First-principles data

Crystal & Space group & Theory & Bulk modulus B0 [GPa] \\
\hline
Sc6Sn7Cl32 & P-3 & r²SCAN+rVV10 & 15 \\
Al11 Ti4 Zn1 & P4mm & DFT-r2SCAN & 115 \\
N8 Sc3 Ti4 W1 & Cm & DFT-r2SCAN & 265 \\
Zr5Cu16Zn3 & P-43m & DFT-r2SCAN & 140 \\